Computed values

CoSi2 on Si, type B, 2/3 P in plane 2, doped to 3 × 10²⁰ cm⁻³ was studied in PBEsol, where its ideal work of adhesion equals 2.85 J m⁻² and its depth of the electron chemical potential in the slab's own bands equals 0.069 eV.